First-principles data

Calculations on the gas-phase dissociative electron attachment e⁻ + Sb(OH)(OiPr)2 → Sb(OH)(OiPr) + OiPr⁻ with ωB97M-V//ωB97X-D3(BJ) (remark: not checked against measurements) yield a thermochemical threshold energy at 0 K of 1.64 eV.
With B2GP-PLYP-D3(BJ)//ωB97X-D3(BJ), we obtain for the gas-phase dissociative electron attachment e⁻ + PMe2(SiMe3) → PMe2⁻ + SiMe3 (remark: not checked against measurements) a thermochemical threshold energy at 0 K of 2.52 eV.
Calculations on the gas-phase dissociative electron attachment e⁻ + V(NtBu)F3 → VF3⁻ + NtBu with PBE0-D3(BJ)//ωB97X-D3(BJ) (remark: not checked against measurements) yield a thermochemical threshold energy at 0 K of 1.77 eV.
Calculations on the gas-phase dissociative electron attachment e⁻ + S(OiPr)2 → S(OiPr)⁻ + OiPr with B2GP-PLYP-D3(BJ)//ωB97X-D3(BJ) (remark: not checked against measurements) yield a thermochemical threshold energy at 0 K of 1.16 eV.
Calculations on the gas-phase dissociative ionization e⁻ + TaF5(PH3) → TaF4(PH3)⁺ + F + 2 e⁻ with CCSD(T)//ωB97X-D3(BJ) (remark: not checked against measurements) yield a thermochemical threshold energy at 0 K of 12.82 eV.
With PBE0-D3(BJ)//ωB97X-D3(BJ), we obtain for the gas-phase dissociative ionization e⁻ + Co(CO)2(NO)(thf) → Co(CO)2(thf) + NO⁺ + 2 e⁻ (thf: tetrahydrofuran) (remark: not checked against measurements) a thermochemical threshold energy at 0 K of 11.46 eV.
Calculations on the gas-phase dissociative ionization e⁻ + Cu(nacnac)(NCMe) → Cu(nacnac)⁺ + MeCN + 2 e⁻ (NCMe: acetonitrile, nacnac: N,N'-dimethyl-2,4-pentanediiminato) with r2SCAN-D4//ωB97X-D3(BJ) (remark: not checked against measurements) yield a thermochemical threshold energy at 0 K of 7.95 eV.
Calculations on the gas-phase dissociative electron attachment e⁻ + IrMe(CO)3 → Ir(CO)3⁻ + CH3 with CCSD(T)//ωB97X-D3(BJ) (remark: not checked against measurements) yield a thermochemical threshold energy at 0 K of 0.26 eV.
Calculations on the dissociative attachment process e + PCl2(NiPr2) → Cl⁻ + PCl(NiPr2) in the gas phase with r2SCAN-D4//ωB97X-D3(BJ) (remark: not checked against measurements) yield a thermochemical threshold energy at 0 K of -0.12 eV.
Calculations on the gas-phase dissociative ionization e⁻ + YCl2(OSiMe3) → YCl2 + OSiMe3⁺ (rearranged) + 2 e⁻ with B2GP-PLYP-D3(BJ)//ωB97X-D3(BJ) (remark: not checked against measurements) yield a thermochemical threshold energy at 0 K of 11.76 eV.
With r2SCAN-D4//ωB97X-D3(BJ), we obtain for the gas-phase dissociative electron attachment e⁻ + Ti(MeCp)H3 → TiH3⁻ + MeCp (remark: not checked against measurements) a thermochemical threshold energy at 0 K of 2.81 eV.
Calculations on the gas-phase dissociative electron attachment e⁻ + YCl2(NEtMe) → YCl2⁻ + NEtMe with CCSD(T)//ωB97X-D3(BJ) (remark: not checked against measurements) yield a thermochemical threshold energy at 0 K of 2.25 eV.